Computed values

## In2Ga2S3Te (Pm, No. 6)
PBEsol results
remark: doubtful: it relaxed to a cell whose proportions differ from the given one's by over 8%
calculated maximum gap around the Fermi energy: 0.593 eV
calculated HOMO-LUMO gap: 0.593 eV

## K2CoF2Br2 (C2/m, No. 12), Cl substitutional on Br, x_Cl = 12.5%
HSE06 results
calculated maximum gap around the Fermi energy: 4.660 eV
calculated HOMO-LUMO gap: 4.660 eV
net spin magnetisation per cell: 12 μB
maximum local spin moment: 2.720 μB

## HZO (I41md, No. 109), Ta substitutional on Hf, 1 out of 4
r2SCAN results
calculated maximum gap around the Fermi energy: 3.996 eV
calculated HOMO-LUMO gap: 0.168 eV

## Mg2SiO4 (I-42d)
DD-RSH-CAM results
calculated maximum gap around the Fermi energy: 8.795 eV
calculated HOMO-LUMO gap: 8.795 eV
experiment: Mg2SiO4 (forsterite, Pnma): band gap 8.8 eV (298 K, approximate value)

## RbNaCuP (P21/m, No. 11), neutral P vacancy defect, 32-atom supercell
vdW-DF-cx results
remark: doubtful: the moment doesn't fit the electron count, so bands are partly filled on this k-mesh
calculated maximum gap around the Fermi energy: 0.680 eV
calculated HOMO-LUMO gap: 0.000 eV

## TaVO5 (Pnma, No. 62), Ge substitutional on O (site 3 of 4), 1 out of 20
DD-RSH-CAM results
calculated maximum gap around the Fermi energy: 2.517 eV
calculated HOMO-LUMO gap: 2.517 eV
net spin magnetisation per cell: 2 μB

## Ga2AsSb (P1, No. 1), Sn substitutional on Ga (site 4 of 4), 1 out of 16
r2SCAN results
calculated maximum gap around the Fermi energy: 0.258 eV
calculated HOMO-LUMO gap: 0.000 eV
experiment: undoped GaAs0.5Sb0.5 (alloy, F-43m): band gap 0.81 eV

## beta-strontium orthosilicate (P21/c, No. 14), Mg substitutional on Sr (17-fold site), 1 out of 16
HSE06 results
calculated maximum gap around the Fermi energy: 6.068 eV
calculated HOMO-LUMO gap: 6.068 eV

## SrBi2O4 (C2/m)
DD-r²SCANH results
calculated maximum gap around the Fermi energy: 4.539 eV
calculated HOMO-LUMO gap: 4.539 eV

## Ga3Al2As5 (Cm, No. 8)
evGW0@r²SCAN results
calculated maximum gap around the Fermi energy: 1.796 eV
calculated HOMO-LUMO gap: 1.796 eV
experiment: Al0.40Ga0.60As (alloy, F-43m): band gap 1.92 eV (film, 296 K, band-edge photoluminescence peak energy, composition by AES)

## Ga2AlB2As5 (Cm), Ge substituting for B (site 1 of 2), 1 in 12
r2SCAN results
remark: doubtful
calculated maximum gap around the Fermi energy: 0.623 eV

## Pb3Sn2S4Se (C2)
LC-ωPBE results
remark: doubtful: the cells may differ in a second way, such as a distortion that only some of them made, so their differences needn't come from the stated change
calculated maximum gap around the Fermi energy: 4.268 eV

## In4Ga4Se7Te (Pm), Pb substituting for In (site 1 of 4), 25% Pb
r²SCAN+D3(BJ) results
calculated maximum gap around the Fermi energy: 0.290 eV
calculated HOMO-LUMO gap: 0.000 eV

## PbFe2HfO6 (Amm2, No. 38), H substitutional on O (next to 1 Fe and 1 Hf), x_H = 5.56%
HSE06 results
remark: not the ground state
calculated maximum gap around the Fermi energy: 1.970 eV
calculated HOMO-LUMO gap: 1.970 eV
net spin magnetisation per cell: 29 μB
maximum local spin moment: 3.967 μB

## Sn4GeTe5 (C2/m, No. 12), neutral Li interstitial, 30-atom supercell
HSE06 results
calculated maximum gap around the Fermi energy: 0.202 eV
calculated HOMO-LUMO gap: 0.000 eV

## Cd3Zn4Se7 (R3)
PBEsol results
calculated maximum gap around the Fermi energy: 0.842 eV
calculated HOMO-LUMO gap: 0.842 eV

## ZrTeS4 (Pmn21, No. 31), P substitutional on S (site 1 of 4), 1 out of 16
r²SCAN+D3(BJ) results
calculated maximum gap around the Fermi energy: 1.020 eV
calculated HOMO-LUMO gap: 0.000 eV

## La3AgO6 (P2/m), Lu substituting for La (6-fold site), 1 in 12
r²SCANh results
remark: doubtful
calculated maximum gap around the Fermi energy: 2.214 eV

## Mg2Ag4Ga2OF13 (Pm), far pair
PBEsol results
calculated maximum gap around the Fermi energy: 1.402 eV
calculated HOMO-LUMO gap: 0.051 eV

## HoBi2O4Cl (P4/mmm)
HSE06 results
calculated maximum gap around the Fermi energy: 2.425 eV
calculated HOMO-LUMO gap: 2.425 eV
maximum local spin moment: 3.961 μB

## chalcopyrite copper aluminum telluride
AM05+U results
calculated maximum gap around the Fermi energy: 1.415 eV
calculated HOMO-LUMO gap: 1.415 eV
experiment: band gap 2.06 eV (approximate)

## HgZn3S3Te (R3m, No. 160), neutral Zn vacancy defect (site 2 of 3), 32-atom supercell
HSE06 results
remark: doubtful: the moment doesn't fit the electron count, so bands are partly filled on this k-mesh
calculated maximum gap around the Fermi energy: 0.536 eV
calculated HOMO-LUMO gap: 0.000 eV
net spin magnetisation per cell: 1 μB
maximum local spin moment: 0.336 μB

## Cd7Se5Te2 (R3m, No. 160), neutral antisite Cd on the Te sublattice (site 2 of 2), 42-atom supercell
HSE06 results
calculated maximum gap around the Fermi energy: 0.701 eV
calculated HOMO-LUMO gap: 0.701 eV

## Sr3TiO5 (I4/mcm, No. 140), Rb substitutional on Sr (10-fold site), 1 out of 12
BEEF-vdW results
remark: doubtful
calculated maximum gap around the Fermi energy: 3.403 eV

## Zr3Ni4Bi2Sb2 (Fmm2), Lu substituting for Zr (site 2 of 2), 1 in 9
HSE06 results
calculated maximum gap around the Fermi energy: 0.413 eV
calculated HOMO-LUMO gap: 0.000 eV

## Be3HgZn2Te6 (P3m1, No. 156), neutral Te vacancy defect (next to 3 Be and 1 Zn), 36-atom supercell
LDA results
calculated maximum gap around the Fermi energy: 0.449 eV
calculated HOMO-LUMO gap: 0.449 eV

## YSc2In3N6 (P4/mmm)
r2SCAN results
calculated maximum gap around the Fermi energy: 0.724 eV
calculated HOMO-LUMO gap: 0.724 eV

## Sn2Ge7Si7 (Pm, No. 6)
HISS results
calculated maximum gap around the Fermi energy: 0.687 eV
calculated HOMO-LUMO gap: 0.687 eV

## Cd5ZnS5Se (R3, No. 146), Br substitutional on S (site 3 of 3), 1 out of 10
r2SCAN results
calculated maximum gap around the Fermi energy: 1.360 eV
calculated HOMO-LUMO gap: 0.000 eV

## CaF2 (Fm-3m), W substituting for Ca, 1 in 8
PBE0 results
calculated maximum gap around the Fermi energy: 4.915 eV
calculated HOMO-LUMO gap: 2.595 eV
net spin magnetisation per cell: 4 μB
maximum local spin moment: 2.376 μB
experiment: undoped CaF2 (Fm-3m): band gap 12.0 eV (298 K)

## wurtzite boron phosphide, Sb substitutional on P, 1 out of 36
r2SCAN results
calculated maximum gap around the Fermi energy: 1.162 eV
calculated HOMO-LUMO gap: 1.162 eV
experiment: undoped BP (sphalerite): band gap 2.1 eV (298 K, approximate)

## LiSc2NbN4 (Fmm2, No. 42), P substitutional on N (next to 1 Li, 1 Nb and 4 Sc), 1 out of 16
RS-DDH results
calculated maximum gap around the Fermi energy: 1.520 eV
calculated HOMO-LUMO gap: 1.520 eV